Calculated properties

InGaZnO4 with an amorphous structure, In atom (bonded to 5 O at 2.04 to 2.33 Å), defect-free quenched configuration #3
functional: r²SCAN
remark: such values missed their lab check, which had only other elements; a learned potential made the glass; the sign means little, as η is near 1
¹¹⁵In C_Q: 233 MHz
electric-field-gradient (EFG) asymmetry η: 0.90

amorphous In2O3, In atom (with a share of the trapped electrons; neighbours O at 2.19, 2.21, 2.32, 2.36 and 2.38 Å; nearest metal In at 2.89 Å; 3.18 Å from the defect) at interstitial H (charge -1; as a hydroxyl; nearest metals In at 2.7 Å, In at 2.7 Å, In at 2.8 Å, In at 3.0 Å and In at 3.1 Å)
functional: r²SCAN
remark: such values missed their lab check, which had only other elements; a learned potential made the glass; it may ionize in a larger cell; metals trap two of the electrons, and in HSE06 such forms are almost never as stable as charge +1
¹¹⁵In C_Q: -245 MHz
electric-field-gradient (EFG) asymmetry η: 0.57

amorphous In-Ga-Zn oxide (In:Ga:Zn = 4:1:1), In atom (bonded to 6 O; 2.46 Å from the defect) at interstitial H (charge -1; as a hydroxyl; nearest metals In at 2.3 Å, Zn at 2.4 Å, In at 2.5 Å, Zn at 2.5 Å and In at 2.7 Å)
functional: LAK on r²SCAN geometries
remark: such values missed their lab check, which had only other elements; a learned potential made the glass; it may ionize in a larger cell; metals trap two of the electrons, and in HSE06 such forms are almost never as stable as charge +1
¹¹⁵In C_Q: 261 MHz

a-In-Zn-O (cation ratio In:Zn = 1:1), In atom (bonded to 5 O; 3.49 Å from the defect) at an O vacancy holding one H (charge +1; as H on metal; the missing O was bonded to 3 In and 1 Zn; nearest metals In at 2.0 Å, In at 2.3 Å, In at 2.5 Å, Zn at 2.6 Å and Zn at 2.6 Å)
functional: LAK on r²SCAN geometries
remark: such values missed their lab check, which had only other elements; a learned potential made the glass
¹¹⁵In C_Q: -161 MHz

amorphous In-Ga-Zn-O (In:Ga:Zn = 1:1:2), In atom (bonded to 5 O; 3.95 Å from the defect) at interstitial H (charge -1; as H on metal; nearest metals Zn at 1.7 Å, Zn at 1.7 Å, Zn at 2.7 Å, In at 2.9 Å and Zn at 3.0 Å)
functional: LAK on r²SCAN geometries
remark: such values missed their lab check, which had only other elements; a learned potential made the glass; usually not the lowest form at this charge; the sign means little, as η is near 1
¹¹⁵In C_Q: -207 MHz

amorphous In-Ga-Zn oxide (In:Ga:Zn = 2:2:1), In atom (bonded to 6 O; 3.67 Å from the defect) at interstitial H (charge -1; as a hydroxyl; nearest metals Zn at 2.5 Å, In at 2.7 Å, In at 2.8 Å, Ga at 2.9 Å and Zn at 2.9 Å)
functional: LAK on r²SCAN geometries
remark: such values missed their lab check, which had only other elements; a learned potential made the glass; it may ionize in a larger cell; metals trap two of the electrons, and in HSE06 such forms are almost never as stable as charge +1; includes a lasting rearrangement of the glass
¹¹⁵In C_Q: -88 MHz

amorphous In-Ga oxide (In:Ga = 1:1), In atom (bonded to 6 O at 2.08 to 2.31 Å), defect-free, quenched sample 3
functional: r²SCAN
remark: such values missed their lab check, which had only other elements; a learned potential made the glass
¹¹⁵In C_Q: -149 MHz
electric-field-gradient (EFG) asymmetry η: 0.57

amorphous In-Ga-Zn oxide (In:Ga:Zn = 2:1:1), In atom (bonded to 6 O at 2.05 to 2.45 Å), defect-free, quenched sample 3
functional: r²SCAN
remark: such values missed their lab check, which had only other elements; a learned potential made the glass
¹¹⁵In C_Q: 316 MHz
electric-field-gradient (EFG) asymmetry η: 0.82

amorphous In-Ga-Zn oxide (In:Ga:Zn = 10:1:1), In atom (bonded to 6 O; 2.56 Å from the defect) at an O vacancy holding two H (charge +2; as one H on metal and a hydroxyl; the missing O was bonded to 2 In, 1 Ga and 1 Zn; nearest metals In at 2.1 Å, Zn at 2.2 Å, In at 2.2 Å, Ga at 2.4 Å and Ga at 3.7 Å)
functional: HSE06 on r²SCAN geometries
remark: such values missed their lab check, which had only other elements; a learned potential made the glass
¹¹⁵In C_Q: 241 MHz

amorphous In-Ga-Zn oxide (In:Ga:Zn = 3:1:1), In atom (bonded to 5 O at 2.07 to 2.20 Å), defect-free, quenched sample 2
functional: HSE06 on r²SCAN geometries
remark: such values missed their lab check, which had only other elements; a learned potential made the glass
¹¹⁵In C_Q: 272 MHz

amorphous In-Ga-Zn-O (In:Ga:Zn = 2:1:3), In atom (bonded to 5 O; 3.82 Å from the defect) at interstitial H (charge +1; as a hydroxyl; nearest metals Zn at 2.4 Å, Zn at 2.4 Å, In at 2.7 Å, In at 2.8 Å and In at 2.8 Å)
functional: r²SCAN
remark: such values missed their lab check, which had only other elements; a learned potential made the glass
¹¹⁵In C_Q: -310 MHz
electric-field-gradient (EFG) asymmetry η: 0.11

amorphous In-Ga-Zn-O (In:Ga:Zn = 3:1:2), In atom (bonded to 6 O; 2.75 Å from the defect) at interstitial H (charge +1; as a hydroxyl; nearest metals In at 2.4 Å, In at 2.6 Å, In at 2.8 Å, In at 2.9 Å and In at 3.4 Å)
functional: r²SCAN
remark: such values missed their lab check, which had only other elements; a learned potential made the glass
¹¹⁵In C_Q: -291 MHz
electric-field-gradient (EFG) asymmetry η: 0.34